First-principles data

- Ta3Nb2TiC6 (P-1), neutral C vacancy (next to 3 Nb and 3 Ta), cell size N_atoms = 24: r²SCAN density of states within about 0.4 eV of the Fermi level 0.323 states/eV per atom
- chalcopyrite CuGaSe2 (I-42d), (110) surface, 4.0 Å film: rSCAN computed smallest direct gap 2.160 eV [measured: bulk CuGaSe2 (chalcopyrite, I-42d): band gap 1.63 eV (298 K)]
- ThCr2Si2-type SrCo2Si2: r²SCAN computed band gap 0.00 eV
- La5Pt2 (C2/c): r²SCAN density of states within about 0.4 eV of the Fermi level 1.111 states/eV per atom
- InGaN2 (Pc), neutral Ga vacancy (site 1 of 2), cell size N_atoms = 32: r²SCAN mean outward shift of the defect site's first shell of neighbours 0.271 Å, largest shift of a host atom 0.440 Å
- AgHgPS4 (I-4): GGA-PBEsol hole mass (harmonic mean over directions) 0.692 m_e
- Hf3V2Ge3 (P63/mcm), Ta substituting for Hf, 1 in 12: HSE density of states within about 0.4 eV of the Fermi level 0.411 states/eV per atom
- MnFe2Ni2 (C2/m): r²SCAN density of states within about 0.4 eV of the Fermi level 0.756 states/eV per atom, spin polarisation near the Fermi level -53.98 %, largest spin moment on one atom 3.409 μB
- Pd4Te (P-421c), (001) facet, slab thickness = 8.6 Å: HSE work function 4.82 eV
- In8N3As5 (Pmm2), Se substituting for As (site 1 of 3), 1 in 10: DFT-LDA computed gap between filled and empty levels 0.000 eV
- Ti4Pt2Si3Ge (Amm2): rev-vdW-DF2 density of states within about 0.4 eV of the Fermi level 0.640 states/eV per atom
- Al2Si2O7 (P21/c), (010) facet, slab thickness = 9.3 Å: HSE computed band gap 5.92 eV
- Pt2Ag (I4/mmm), Pd substituting for Pt, 1 in 18: optPBE-vdW substitution energy -0.12 eV
- HfPtAl (P-62m): PBEsol+SOC (remark: doubtful: the cells may differ in a second way, such as a distortion that only some of them made, so their differences needn't come from the stated change) density of states within about 0.4 eV of the Fermi level 0.354 states/eV per atom
- YSc4In3N8 (P2/m): r²SCAN+D3(BJ)-ATM computed widest gap near the Fermi level 1.454 eV, computed gap between filled and empty levels 1.454 eV
- Pt2SeS3 (P-3m1): HSE06+D3(BJ) (remark: doubtful: it includes the strain energy of another functional's geometry) formation energy -0.49 eV/atom